{"formula": "Cs4Tl2O", "sg": "R-3m", "xc": "r2SCAN", "number of 2p electrons per oxygen atom in filled states": 5.4, "O 2p-band center vs. E_F (occupied states) [eV]": -1.99}
{"formula": "C17H12O5", "sg": "P-1", "xc": "r²SCAN+rVV10", "number of 2p electrons per carbon atom in filled states": 2.6, "centre of gravity of the occupied C 2p states with respect to the top of the valence band [eV]": -4.98, "number of 1s electrons per hydrogen atom in filled states": 0.7, "centre of gravity of the occupied H 1s states with respect to the top of the valence band [eV]": -5.62, "number of 2p electrons per oxygen atom in filled states": 4.3, "centre of gravity of the occupied O 2p states with respect to the top of the valence band [eV]": -4.26}
{"formula": "AgBaTe2S4", "sg": "I-42m", "xc": "r²SCAN+rVV10", "number of 4d electrons per silver atom in filled states": 9.8, "Ag 4d-band center vs. E_F (occupied states) [eV]": -3.41, "number of 5p electrons per barium atom in filled states": 6.0, "Ba 5p-band center vs. E_F (occupied states) [eV]": -12.65, "number of 5s electrons per tellurium atom in filled states": 1.9, "Te 5s-band center vs. E_F (occupied states) [eV]": -11.38}
{"formula": "Sn4Al3Y2", "sg": "Cmce", "xc": "r2SCAN", "number of 4d electrons per yttrium atom in filled states": 2.1, "Y 4d-band center vs. E_F (occupied states) [eV]": -2.66, "number of 3p electrons per aluminum atom in filled states": 2.0, "Al 3p-band center vs. E_F (occupied states) [eV]": -4.53, "number of 5s electrons per tin atom in filled states": 1.3, "Sn 5s-band center vs. E_F (occupied states) [eV]": -7.67}
{"formula": "IrNi2Mo", "sg": "I-4m2", "xc": "r2SCAN", "number of 4d electrons per molybdenum atom in filled states": 5.3, "Mo 4d-band center vs. E_F (occupied states) [eV]": -3.46, "number of 3d electrons per nickel atom in filled states": 8.8, "Ni 3d-band center vs. E_F (occupied states) [eV]": -2.10, "number of 5d electrons per iridium atom in filled states": 7.9, "Ir 5d-band center vs. E_F (occupied states) [eV]": -3.76}
{"formula": "CaCrO(AsO4)", "sg": "P212121", "xc": "r²SCAN+U", "number of 3d electrons per chromium atom in filled states": 4.1, "centre of gravity of the occupied Cr 3d states with respect to the top of the valence band [eV]": -2.70, "number of 4s electrons per arsenic atom in filled states": 0.5, "centre of gravity of the occupied As 4s states with respect to the top of the valence band [eV]": -10.63, "number of 4p electrons per arsenic atom in filled states": 1.2, "centre of gravity of the occupied As 4p states with respect to the top of the valence band [eV]": -6.99}
{"formula": "Ni3Sc2Si5", "sg": "Ibam", "xc": "r2SCAN", "number of 3d electrons per scandium atom in filled states": 2.0, "Sc 3d-band center vs. E_F (occupied states) [eV]": -2.66, "number of 3d electrons per nickel atom in filled states": 8.9, "Ni 3d-band center vs. E_F (occupied states) [eV]": -3.13, "number of 3p electrons per silicon atom in filled states": 3.0, "Si 3p-band center vs. E_F (occupied states) [eV]": -4.62}
{"formula": "Rh5Mg3Si6", "sg": "Pmmn", "xc": "r2SCAN", "number of 4d electrons per rhodium atom in filled states": 8.5, "Rh 4d-band center vs. E_F (occupied states) [eV]": -3.48, "number of 3p electrons per silicon atom in filled states": 2.9, "Si 3p-band center vs. E_F (occupied states) [eV]": -4.35}
{"formula": "C7H6CuN5", "sg": "P21", "xc": "r²SCAN+rVV10", "number of 3d electrons per copper atom in filled states": 9.7, "centre of gravity of the occupied Cu 3d states with respect to the top of the valence band [eV]": -0.81, "number of 2p electrons per carbon atom in filled states": 2.5, "centre of gravity of the occupied C 2p states with respect to the top of the valence band [eV]": -6.09, "number of 2p electrons per nitrogen atom in filled states": 3.1, "centre of gravity of the occupied N 2p states with respect to the top of the valence band [eV]": -5.43}
{"formula": "ScZrTaO6", "sg": "P42nm", "xc": "r2SCAN", "number of 2p electrons per oxygen atom in filled states": 4.9, "centre of gravity of the occupied O 2p states with respect to the top of the valence band [eV]": -2.44}
{"formula": "PtAlTeO6", "sg": "P42nm", "xc": "r2SCAN", "number of 5p electrons per tellurium atom in filled states": 1.5, "Te 5p-band center vs. E_F (occupied states) [eV]": -8.08, "number of 2p electrons per oxygen atom in filled states": 4.9, "O 2p-band center vs. E_F (occupied states) [eV]": -5.59}
{"formula": "Ba2La2MgTi3O12", "sg": "P-3", "xc": "r2SCAN", "number of 3d electrons per titanium atom in filled states": 2.0, "centre of gravity of the occupied Ti 3d states with respect to the top of the valence band [eV]": -2.96, "number of 2p electrons per oxygen atom in filled states": 5.0, "centre of gravity of the occupied O 2p states with respect to the top of the valence band [eV]": -1.95}
{"formula": "GaScTl2Cl6", "sg": "R-3", "xc": "r²SCAN+rVV10", "number of 4p electrons per gallium atom in filled states": 0.9, "number of 3p electrons per chlorine atom in filled states": 5.4, "centre of gravity of the occupied Cl 3p states with respect to the top of the valence band [eV]": -2.49}
{"formula": "C14H15N3O4S", "sg": "P-1", "xc": "r²SCAN+rVV10", "number of 2p electrons per carbon atom in filled states": 2.7, "centre of gravity of the occupied C 2p states with respect to the top of the valence band [eV]": -5.26, "number of 1s electrons per hydrogen atom in filled states": 0.7, "centre of gravity of the occupied H 1s states with respect to the top of the valence band [eV]": -5.76, "number of 2p electrons per oxygen atom in filled states": 4.4, "centre of gravity of the occupied O 2p states with respect to the top of the valence band [eV]": -4.11}
{"formula": "SnCu2KF8", "sg": "P-1", "xc": "r²SCAN+U", "number of 3p electrons per potassium atom in filled states": 6.0, "K 3p-band center vs. E_F (occupied states) [eV]": -13.16, "number of 3d electrons per copper atom in filled states": 9.5, "Cu 3d-band center vs. E_F (occupied states) [eV]": -3.00, "number of 5s electrons per tin atom in filled states": 0.5, "Sn 5s-band center vs. E_F (occupied states) [eV]": -10.00}
{"formula": "AuRhRuNb", "sg": "Pmmm", "xc": "r2SCAN", "number of 4d electrons per niobium atom in filled states": 4.1, "Nb 4d-band center vs. E_F (occupied states) [eV]": -3.25, "number of 4d electrons per ruthenium atom in filled states": 7.4, "Ru 4d-band center vs. E_F (occupied states) [eV]": -2.44, "number of 4d electrons per rhodium atom in filled states": 8.3, "Rh 4d-band center vs. E_F (occupied states) [eV]": -2.84}